{"compound": "Al3Sc", "space_group": "Pm-3m", "system": "free-standing 1.02 nm thick (100) film, 5 atomic layers, both faces Al-terminated, with 6 F atoms/nm² adsorbed in an ordered layer on the top face", "method": "DFT (r2SCAN)", "relaxed interlayer distance between layers 1 and 2 from the top [Å]": 2.010, "relaxed interlayer distance between layers 2 and 3 from the top [Å]": 2.041, "relaxed interlayer distance between layers 3 and 4 from the top [Å]": 2.053}
{"compound": "cubic molybdenum", "space_group": "Im3̄m, #229", "system": "freestanding (100) thin film (t = 1.73 nm), 11 atomic layers", "method": "DFT (r2SCAN)", "relaxed interlayer distance between layers 1 and 2 from the top [Å]": 1.377, "relaxed interlayer distance between layers 2 and 3 from the top [Å]": 1.629, "relaxed interlayer distance between layers 3 and 4 from the top [Å]": 1.551}